Calculated properties

At the HSE06 level, a Niᵢ center in a-Si₀.₄N₀.₄O₀.₂ (remark: this method missed its lab check in oxides; a learned potential made the glass; often inside a band) shows a standard deviation over sites of the vertical level above valence band (charge +1 to +2) of 0.34 eV.
At the HSE06 level, Se on O's site in amorphous Hf2Si2O5N2 (remark: this method missed its lab check in oxides; a learned potential made the glass; only 2 of 6 sites gave a value) shows a standard deviation over sites of the vertical level above valence band (charge 0 to +1) of 0.65 eV.